Task: estimate the DFT (PBE) result for SnSi₃O₈ (P4̄).
Answer: formation energy -2.37 eV per atom

Q: What does PBE+U give for SrAl2TiO6 (P4/mmm) (on the lattice of SrAl2ZrO6)?
A: The calculated smallest direct gap is 0.982 eV.

Q: What does DFT (PBE) give for L12 Ni₃Pd (remark: doubtful)?
A: The density of states within about 0.2 eV of the Fermi level is 1.662 states/eV per atom and the mean Fermi velocity is 2.291 10⁵ m/s.

Task: estimate the DFT (PBEsol) result for a sheet of ZrSnSe4.
Answer: mean distance to the nearest neighbour 2.684 Å, height between the outermost atoms 3.197 Å, lattice constant a 3.721 Å, lattice constant b 6.679 Å and mean distance from the Zr site to its 6 nearest neighbours 2.689 Å